1. Ba₂Au₄AgSi₃ (space group P-4m2), neutral Ag-on-Au antisite defect (Ag_Au) (site 2 of 3), 30 atoms per supercell, pure elements as reference: r²SCAN+SOC (remark: doubtful: it includes the strain energy of another functional's geometry) formation energy E_f 0.52 eV